Calculated properties

[LAK on r2SCAN geometries] cubic BN (F-43m) with Ge/(Ge+N) = 3.12% (2.7×10²¹ cm⁻³), ordered neutral dopants, r2SCAN lattice parameters of the pristine host, site symmetry 3m, spin-orbit coupling neglected (remark: not checked against measurements; another form is close in energy, and other methods may prefer it): calculated ⟨E_IB⟩ − E_V of the lowest minority-spin gap impurity band = 2.10 eV, calculated low-energy edge of the first minority-channel impurity band in the forbidden gap, referenced to the valence band edge = 1.86 eV, calculated top of the lowest minority-spin impurity band in the gap above the valence band edge = 2.37 eV, filling of the lowest minority-spin impurity-derived band between the VBM and CBM = 100 %, Ge-projected weight of the lowest spin-minority gap impurity band = 35 %, site-projected weight on the neighbors of Ge (lowest in-gap impurity band, minority spin) = 29 %
[TASK on r2SCAN geometries] 4H-SiC (P63mc) with O on 1.56% of the Si sites (7.6×10²⁰ cm⁻³), periodic array of neutral dopants, site beside 4 C (hexagonal), at the undoped r2SCAN lattice, site symmetry m, no spin-orbit coupling (remark: not checked against measurements; another form is close in energy, and other methods may prefer it): calculated ⟨E_IB⟩ − E_V of the lowest minority-spin gap impurity band = 1.77 eV, calculated low-energy edge of the first minority-channel impurity band in the forbidden gap, referenced to the valence band edge = 1.58 eV, calculated top of the lowest minority-spin impurity band in the gap above the valence band edge = 1.91 eV, filling of the lowest minority-spin impurity-derived band between the VBM and CBM = 0.0 %, O-projected weight of the lowest spin-minority gap impurity band = 9 %, site-projected weight on the neighbors of O (lowest in-gap impurity band, minority spin) = 46 %